Formula  Space group  Theory  min. internuclear distance [Å]
ScAg8Zn2  C2/m  DFT-r2SCAN  2.720
CaMg5Sn6  C2/m  DFT-r2SCAN  3.066
CoCr2Se4  C2/m  DFT-r2SCAN  2.479
Pd2Au3Sn2  C2/m  DFT-r2SCAN  2.696
IrIn  C2/m  DFT-r2SCAN  2.675
InAlSe2  C2/c  DFT-r2SCAN  2.397
In2GaAlSe6  C2/c  DFT-HSE06  2.405
Al3PAs2  C2  DFT-HSE06  2.386